NiPbZr2 in No. 11 by MACE-MPA-0 (machine-learned potential) (remark: doubtful: it relaxed to a cell whose proportions differ from the given one's by over 8%) → VRH shear modulus G 30.05 GPa, E_Hill 82.12 GPa, Poisson's ratio νH in the Hill approximation 0.366, longitudinal wave speed cL in a polycrystal 3.975 km s⁻¹, polycrystalline shear wave velocity 1.826 km s⁻¹, Debye temperature derived from elastic moduli 223.3 K
half-Heusler AsCdLi by DFT (PBEsol) → VRH shear modulus G 32.13 GPa, E_Hill 80.08 GPa, stiffness matrix element C11 89.06 GPa, stiffness matrix element C12 34.38 GPa, stiffness matrix element C44 35.78 GPa, Poisson's ratio νH in the Hill approximation 0.246
HfMoS2Te2 in No. 187 by rVV10 → VRH shear modulus G 20.81 GPa, E_Hill 53.64 GPa, stiffness matrix element C11 123.3 GPa, stiffness matrix element C12 42.44 GPa, stiffness matrix element C13 16.19 GPa, stiffness matrix element C33 43.89 GPa
TaTiW8 in No. 2 by EAM (force field) → VRH shear modulus G 130.4 GPa, E_Hill 335.4 GPa, highest zone-center phonon frequency of the computed cell 290.2 cm⁻¹, E_mix (ref. TiW4 and TaW4, both C2/m) 8.083 meV atom⁻¹, Poisson's ratio νH in the Hill approximation 0.286, longitudinal wave speed cL in a polycrystal 5.000 km s⁻¹
O3RaSn in No. 221 by PET-MAD-S 1.6 (machine-learned potential) → VRH shear modulus G 91.46 GPa, E_Hill 224.7 GPa, stiffness matrix element C11 252.1 GPa, stiffness matrix element C12 80.87 GPa, stiffness matrix element C44 95.58 GPa, Poisson's ratio νH in the Hill approximation 0.229
NaS2Sb in No. 160 by PET-OMAD-S (machine-learned potential) → VRH shear modulus G 19.04 GPa, E_Hill 49.75 GPa, stiffness matrix element C11 84.41 GPa, stiffness matrix element C12 28.69 GPa, stiffness matrix element C13 20.79 GPa, stiffness matrix element C33 77.50 GPa
Hf2IrO8V in No. 35 by r2SCAN meta-GGA → VRH shear modulus G 98.00 GPa, E_Hill 259.4 GPa, Poisson's ratio νH in the Hill approximation 0.323, longitudinal wave speed cL in a polycrystal 6.499 km s⁻¹, polycrystalline shear wave velocity 3.321 km s⁻¹
H3NbSe6Ta2 in No. 8 by SevenNet-0+D3(BJ) (machine-learned potential) → VRH shear modulus G 16.45 GPa, E_Hill 45.92 GPa, highest zone-center phonon frequency of the computed cell 1180 cm⁻¹, E_mix (ref. TaSe2H and NbSe2H, both R3m) -4.923 meV atom⁻¹, Poisson's ratio νH in the Hill approximation 0.396
GePb5Te6 in No. 12 by DFT (PBEsol) → VRH shear modulus G 28.65 GPa, E_Hill 71.07 GPa, Poisson's ratio νH in the Hill approximation 0.240, longitudinal wave speed cL in a polycrystal 3.221 km s⁻¹, polycrystalline shear wave velocity 1.883 km s⁻¹
BiIn2P in No. 122 by r2SCAN meta-GGA → VRH shear modulus G 24.18 GPa, E_Hill 62.34 GPa, stiffness matrix element C11 71.02 GPa, stiffness matrix element C12 37.82 GPa, stiffness matrix element C13 39.00 GPa, stiffness matrix element C33 69.09 GPa
HgZn7S7Se in P3m1 by DFT (PBEsol) → VRH shear modulus G 29.97 GPa, E_Hill 79.12 GPa, stiffness matrix element C11 114.2 GPa, stiffness matrix element C12 55.12 GPa, stiffness matrix element C13 45.53 GPa
AsIn5NP3 in No. 160 by MACE-MPA-0 (machine-learned potential) → VRH shear modulus G 26.67 GPa, E_Hill 70.88 GPa, stiffness matrix element C11 109.2 GPa, stiffness matrix element C12 50.16 GPa, stiffness matrix element C13 43.87 GPa, stiffness matrix element C33 128.2 GPa